Simulation summary

RuAl (space group Pm-3m, cubic), substrate-free layer, 0.78 nm thick, parallel to the (111) plane, 9 atomic planes, Al termination on each side, ordered F adsorption on the top surface at 6.5 atoms nm⁻², [10-1] transport at 300 K, from projections onto atom-centered spheres by r2SCAN -> G_ads/G_total (ballistic, adsorbed F) 1.4 %, fraction of the ballistic conductance carried by layer 1 from the top (Al) 2.0 %, fraction of the ballistic conductance carried by layer 2 from the top (Ru) 30.0 %, fraction of the ballistic conductance carried by layer 3 from the top (Al) 1.3 %, fraction of the ballistic conductance carried by layer 4 from the top (Ru) 15.1 %, fraction of the ballistic conductance carried by layer 5 from the top (Al) 0.7 %